Computed values

RPBE//rev-vdW-DF2 gives the decomposition of MoCl5* to MoCl4* + Cl* over silicon-terminated Mo3Si(110) with preadsorbed iodine (5.2 atoms/nm²) (A = 1.35 nm²) (remark: an adsorbed state may be short-lived) an activation energy from the adsorbed reactant of 0.07 eV.

optB88-vdW//rev-vdW-DF2 gives the reaction MoO(acac)2* → Mo(acac)2* + O* on Mo(110) (acac: acetylacetonate) (remark: the same calculation in rev-vdW-DF2 missed its lab check) an activation energy from the adsorbed reactant of 0.88 eV.